DFT results

Ag6Cu2Si2Zn3 in P-43m, no. 215 was studied in r2SCAN, where its crystal density equals 8.65 g/cm³, its energy above the convex hull of competing phases equals 114 meV per atom, its cohesive energy equals 2.92 eV/atom and its electronic DOS g(EF) equals 0.20 per eV per atom.

Within r2SCAN+rVV10, a Ga2Te5(001) slab in Cmc21, no. 36 is found to have a surface formation energy of 0.1 J/m².